DFT results

Calculations on the band of the O-H stretch of OH bonded to Hf (the 3rd highest in wavenumber of 3 such; one mode per cell) at the reacting site before the step Hf-O-H* + GaMe3 → Hf-O-GaMe2* + CH4 (earlier: HfCl4 binds at O-H and loses Cl as HCl, then H2O replaces the grafted group's Cl with OH, releasing HCl (three times)) on Q³ α-cristobalite SiO₂(101) surface (4.9 SiOH nm⁻²) (A_cell = 1.6 nm²) with PBEsol (remark: not checked against measurements) yield an absolute IR intensity A per cell (E-field perpendicular to the surface) of 23 km/mol.